First-principles data

* BH₂OC(CH₃)(CHC(CH₃)(O))* → BH₂* + acac* on Ir(211), acac: acetylacetonate: RPBE//rev-vdW-DF2 (remark: not checked against measurements; a bond is so stretched that an adsorbate may be little more than its pieces) ΔEr (each adsorbed species calculated separately) -0.22 eV
* reaction Ru(cymene)(tmm)* → Ru(cyclo[C(CH(CH3)2)CHCHC(CH2)CHCH])(tmm)* + H* on Ru(0001), cymene: p-cymene, tmm: trimethylenemethane: RPBE//rev-vdW-DF2 (remark: this method puts whole depositions too far uphill) ΔEr (each adsorbed species calculated separately) -2.26 eV
* amorphous Al₂O₃ with 7.2 OH/nm², reaction [C4H7O2]* + MoCl5 → Cl* + [C4H7O2]MoCl4* at a full inhibitor layer of butanoic acid (bound by nPrCOOH + OH* → C4H7O2* + H2O; 4.5 per nm²), less one molecule per cell,, cell footprint 1.11 nm²: HSE06-D3(BJ)//r²SCAN+rVV10 (remark: not checked against measurements; one patch of a glass that a learned potential made; the reference layer relaxed to a lower form; the slab has a lower form) reaction energy from the separated reactants to the adsorbed products 0.04 eV
* CHC(C)O* + O* → CC(C)O* + OH* on Mo(321): RPBE//rev-vdW-DF2 (remark: not checked against measurements) ΔEr (each adsorbed species calculated separately) 0.65 eV
* amorphous SiO2 with 4.1 OH per nm², reaction OH* + iPrOH → OiPr* + H2O (iPrOH = isopropanol), 1.45 nm² cell: ωB97M-V//r²SCAN+rVV10 (remark: not checked against measurements; one patch of a glass that a learned potential made; the gaseous product is hardly bound there; the slab has a lower form) reaction energy from the separated reactants to the adsorbed products -0.21 eV
* loss of one Br atom from adsorbed BHBr to the W(110) surface, leaving BH* and Br*: rev-vdW-DF2 (remark: not checked against measurements) ΔEr (each adsorbed species calculated separately) -0.92 eV
* breakdown of Co(C₂H₅)Cl already adsorbed on cobalt (0001) into CoCl* and C₂H₅*: rev-vdW-DF2 (remark: this method puts whole depositions too far uphill) ΔEr (each adsorbed species calculated separately) 0.18 eV
* reaction Ni(CH2CHCH)(Cp)* → Ni(Cp)* + CH2CHCH* on Ni-terminated δ-Ni2Si(100) (axes b < a < c): r²SCAN+rVV10//rev-vdW-DF2 (remark: this method puts whole depositions too far uphill) ΔEr (each adsorbed species calculated separately) 0.09 eV
* reaction cyclo[C(CH2CH3)CH2CH2CHCH]* → EtCpH* + H* on Rh(111), EtCpH: 1-ethylcyclopentadiene: rev-vdW-DF2 (remark: not checked against measurements) ΔEr (each adsorbed species calculated separately) -0.40 eV
* reaction Ti(CH3NCH2)(N(CH3)2)* → Ti(N(CH3)2)* + CH3NCH2* on Si/Ti-terminated C54-TiSi2(131) (axes a < b < c): rev-vdW-DF2 (remark: this method puts whole depositions too far uphill) ΔEr (each adsorbed species calculated separately) 0.89 eV
* reaction SiH4* + Cl* → SiH3* + HCl* on Co/Si-terminated CoSi(100) precovered with 8.5 Cl per nm², 1.17 nm² of surface per periodic cell: RPBE//rev-vdW-DF2 (remark: not checked against measurements; the surface itself rearranges; the layer rearranges into a higher form than its reference, and a lower one may exist) ΔEr (each adsorbed species calculated separately) -0.02 eV
* mono-H-terminated Si(100)-(2×1) (one H bonded to each dimer atom), etch step (*Si)2SiF2 + F(g) → (*Si)SiF3 + *Si• (F• breaking the Si-Si back bond; once the site has reacted with 1 HF), simulation cell with a 1.18 nm² cross-section parallel to the surface: HSE06-D3(BJ)//r²SCAN+rVV10 with a CCSD(T) cluster correction (remark: not checked against measurements; the path was followed in a higher electronic state) E(product) − E(separated reactants) -3.93 eV
* amorphous HfO₂ with 6.7 OH/nm², reaction O-H* + Hf(OtBu)4 → O-Hf(OtBu)3* + tBuOH (Hf(OtBu)4 = tetrakis(tert-butoxo)hafnium) at a full inhibitor layer of aniline (bound by aniline + OH* → C6H6N* + H2O; 4.2 per nm²), cell footprint 1.19 nm²: optB88-vdW//r²SCAN+rVV10 (remark: not checked against measurements; a surface atom is drawn up, over an unknown barrier; one patch of a glass that a learned potential made) reaction energy from the separated reactants to the adsorbed products 0.59 eV
* amorphous Si₃N₄ surface with 4.3 NH₂ nm⁻² and 4.3 NH nm⁻², reaction N-H* + SiMe(NMe2)3 → N-SiMe(NMe2)2* + HNMe2 (SiMe(NMe2)3 = tris(dimethylamino)(methyl)silane), cell footprint 1.16 nm²: r²SCAN+rVV10 (remark: not checked against measurements; its edge-sharing tetrahedra may be unusually reactive; one patch of a glass that a learned potential made; the slab has a lower form) reaction energy from the separated reactants to the adsorbed products -1.05 eV, overall reaction energy, separated reactants to separated products -0.58 eV, byproduct desorption energy, E_des 0.47 eV
* pristine Cu(111), reaction C4H10N* + H2O → BuNH2 + OH* at a full inhibitor layer of butylamine (bound by BuNH2 → C4H10N* + ½ H2; 6.1 per nm²), cell footprint 1.48 nm²: r²SCAN+rVV10 (remark: this method missed its lab check on layers' densities and losses) reaction energy from the separated reactants to the adsorbed products -0.41 eV, overall reaction energy, separated reactants to separated products 0.33 eV, byproduct desorption energy, E_des 0.74 eV
* *Mo(NH)F₄ → *Mo(HF)NF₃ on β-Mo₂N(001) (Mo/N termination): r²SCAN+rVV10//rev-vdW-DF2 (remark: this method puts whole depositions too far uphill) ΔEr (each adsorbed species calculated separately) 1.16 eV
* cyclo[C(CH₂CH₃)(SiCl₂)CHCHCHCH](a) → cyclo[C(CH₂CH₃)(SiCl)CHCHCHCH](a) + Cl(a) step on a CoSi₂(111) slab with Si termination: RPBE//rev-vdW-DF2 (remark: not checked against measurements) ΔEr (each adsorbed species calculated separately) -0.13 eV
* surface reaction Si₂H₆* + I* → SiH₃SiH₂* + HI* on the Si-terminated (112) surface of tetragonal MoSi₂: RPBE//rev-vdW-DF2 (remark: not checked against measurements) ΔEr (each adsorbed species calculated separately) 0.65 eV
* dissociation of adsorbed SiF₃I into adsorbed SiF₂I and adsorbed F on the Ru/Si-terminated (110) surface of CsCl-type RuSi: r²SCAN+rVV10//rev-vdW-DF2 (remark: not checked against measurements) ΔEr (each adsorbed species calculated separately) -0.69 eV
* slab of AlN(0001) with NH₃ on one quarter of the topmost Al atoms and NH₂ on all the others, etch step *Al + *NH2 + HI(g) → *Al-I + NH3(g) (HI turning NH2 into NH3), computational cell spanning 1.00 nm² in the surface plane: HSE06-D3(BJ)//r²SCAN+rVV10 (remark: not checked against measurements; other bonds change too; the polar slab has an unscreened field) overall reaction energy (isolated reactants to isolated products) 1.35 eV